First-principles data

Compound, Space group, Case, Method, Remark, Result
Cu2Ga2SeS3, C2, (11-1) surface, "HSE06, as a correction to r2SCAN+rVV10", -, "HSE06 ionization potential 5.89 eV; E_vac − E_CBM (HSE06, most stable face) 3.77 eV"
Rb2NiO2, I4/mmm, (001) surface, "HSE06, as a correction to r2SCAN+U+rVV10", about 1.0 eV more on a face of like energy, "HSE06 ionization potential 4.32 eV; E_vac − E_CBM (HSE06, most stable face) 0.22 eV"
Ag2HgSnSe3S, Cm, (11-2) surface, "HSE06, as a correction to r2SCAN+rVV10", -, HSE06 ionization potential 5.80 eV; electron affinity χ calculated with HSE06 5.19 eV
BiAsTeSe2, R3m, (0001) surface, "HSE06, as a correction to r2SCAN+rVV10", from the mean of two unlike faces, "HSE06 ionization potential 4.90 eV; E_vac − E_CBM (HSE06, most stable face) 4.51 eV"
BaTe2O6, Cmcm, (110) surface, "HSE06, as a correction to r2SCAN+rVV10", -, HSE06 ionization potential 6.48 eV; electron affinity χ calculated with HSE06 2.98 eV
Pb3SnTe4, P4/mmm, (001) surface, "HSE06, as a correction to r2SCAN+rVV10", -, HSE06 ionization potential 4.38 eV; electron affinity χ calculated with HSE06 3.73 eV
alpha-MnMoO4, C2/m, (110) surface, "HSE06, as a correction to r2SCAN+rVV10", -, "HSE06 ionization potential 6.22 eV; E_vac − E_CBM (HSE06, most stable face) 3.01 eV"
CaRhTeO6, P312, (0001) surface, "HSE06, as a correction to r2SCAN+rVV10", -, "HSE06 ionization potential 5.31 eV; E_vac − E_CBM (HSE06, most stable face) 3.65 eV"
Mg2HgCdSe4, I-42m, (001) surface, "HSE06, as a correction to r2SCAN+rVV10", -, HSE06 ionization potential 6.30 eV; electron affinity χ calculated with HSE06 4.32 eV
orthorhombic CaZrO3, Pnma, (010) surface, "HSE06, as a correction to r2SCAN+rVV10", edges about 0.7 eV deeper on a face of like energy, "HSE06 ionization potential 6.34 eV; E_vac − E_CBM (HSE06, most stable face) 0.68 eV"
TmTaO4, P2/c, (010) surface, "HSE06, as a correction to r2SCAN+rVV10", 4f levels left out, HSE06 ionization potential 8.82 eV; electron affinity χ calculated with HSE06 3.12 eV
MnV2O5, Cmcm, (011) surface, "HSE06, as a correction to r2SCAN+rVV10", -, "HSE06 ionization potential 7.51 eV; E_vac − E_CBM (HSE06, most stable face) 4.02 eV"
KAlTe2, C2/c, (11-2) surface, "HSE06, as a correction to r2SCAN+rVV10", about 0.6 eV more on a face of like energy; a learned potential puts a cut that couldn't be used 0.11 J/m² lower, "HSE06 ionization potential 4.52 eV; E_vac − E_CBM (HSE06, most stable face) 1.67 eV"
BiIrSe, P213, (100) surface, "HSE06, as a correction to r2SCAN+rVV10", about 0.3 eV less on a face of like energy, "HSE06 ionization potential 5.25 eV; E_vac − E_CBM (HSE06, most stable face) 3.89 eV"
Mg2CdSe3, Cc, "(010) surface, atoms: as cut, against: GaAs", "HSE06, as a correction to r2SCAN+rVV10", -, HSE06 ionization potential 5.77 eV; electron affinity χ calculated with HSE06 2.87 eV
Cu2BeSiTe4, I-4, (102) surface, "HSE06, as a correction to r2SCAN+rVV10", -, HSE06 ionization potential 5.30 eV; electron affinity χ calculated with HSE06 3.95 eV
PbZrO3, Amm2, (100) surface, "HSE06, as a correction to r2SCAN+rVV10", -, "HSE06 ionization potential 5.58 eV; E_vac − E_CBM (HSE06, most stable face) 1.90 eV"
CdZn3Se4, P-43m, (110) surface, "HSE06, as a correction to r2SCAN+rVV10", -, "HSE06 ionization potential 6.27 eV; E_vac − E_CBM (HSE06, most stable face) 4.12 eV"
CsTmHgS3, Cmcm, (010) surface, "HSE06, as a correction to r2SCAN+rVV10", 4f levels left out, "HSE06 ionization potential 3.61 eV; E_vac − E_CBM (HSE06, most stable face) 0.55 eV"
CuCdVO4, Cmcm, (010) surface, "HSE06, as a correction to r2SCAN+rVV10", -, "HSE06 ionization potential 6.38 eV; E_vac − E_CBM (HSE06, most stable face) 4.07 eV"
BaTa2O6, Pbam, "(100) surface, against: InP", "HSE06, as a correction to r2SCAN", -, HSE06 ionization potential 7.09 eV; electron affinity χ calculated with HSE06 2.62 eV
Zn2InSbO6, R3, (11-20) surface, "HSE06, as a correction to r2SCAN+rVV10", -, HSE06 ionization potential 8.43 eV; electron affinity χ calculated with HSE06 5.28 eV
Ta2Pd3Se8, Pbam, (110) surface, "HSE06, as a correction to r2SCAN+rVV10", -, HSE06 ionization potential 5.60 eV; electron affinity χ calculated with HSE06 4.46 eV
rhombohedral Al4C3, -, (0001) surface, "HSE06, as a correction to r2SCAN+rVV10", -, "HSE06 ionization potential 4.44 eV; E_vac − E_CBM (HSE06, most stable face) 2.30 eV"
Cu2Ga2TeS3, C2, (20-1) surface, "HSE06, as a correction to r2SCAN+rVV10", -, HSE06 ionization potential 5.73 eV; electron affinity χ calculated with HSE06 3.94 eV
pyrite-type MgTe2, Pa-3, (100) surface, "HSE06, as a correction to r2SCAN+rVV10", -, HSE06 ionization potential 5.51 eV; electron affinity χ calculated with HSE06 3.71 eV
CuIn3Sb2Te2, P-4m2, (100) surface, "HSE06, as a correction to r2SCAN+rVV10", from the mean of two unlike faces, HSE06 ionization potential 4.94 eV; electron affinity χ calculated with HSE06 4.40 eV
LiHgPS4, I-4, (100) surface, "HSE06, as a correction to r2SCAN+rVV10", -, HSE06 ionization potential 6.71 eV; electron affinity χ calculated with HSE06 3.33 eV
CuTaO3, C2/m, (110) surface, "HSE06, as a correction to r2SCAN+rVV10", -, HSE06 ionization potential 6.81 eV; electron affinity χ calculated with HSE06 3.89 eV
BaLaCuSe3, Pnma, (001) surface, "HSE06, as a correction to r2SCAN+rVV10", -, HSE06 ionization potential 3.41 eV; electron affinity χ calculated with HSE06 1.48 eV
chalcopyrite CuGaS2, I-42d, (110) surface, "HSE06, as a correction to r2SCAN+rVV10", -, "HSE06 ionization potential 6.00 eV; E_vac − E_CBM (HSE06, most stable face) 3.80 eV"
CdGaSbTe, Pmn21, "(100) surface, against: TiO2", "HSE06, as a correction to r2SCAN+rVV10", -, HSE06 ionization potential 5.14 eV; electron affinity χ calculated with HSE06 3.89 eV